At the PBEsol on r2SCAN geometries level, dissolved Cd in NV (P-6m2) (chemical potentials bounded by the elemental phases or spontaneous vacancy formation, competing compounds not considered) (remark: the same calculation in r2SCAN missed its lab check; a structure wasn't relaxed in its final electronic state; this route is in doubt) shows an equilibrium activation energy Q for diffusion via V vacancies in the V-rich limit, measured from its lowest-energy site of 6.97 eV, an activation energy for N-vacancy-mediated diffusion at equilibrium under V-rich conditions, referenced to the most stable site of 6.91 eV, an activation energy for V-vacancy-mediated diffusion at equilibrium under N-rich conditions, referenced to the most stable site of 4.22 eV and a Q (V_N mechanism, equilibrium, N-rich, from the most stable site) of 15.18 eV.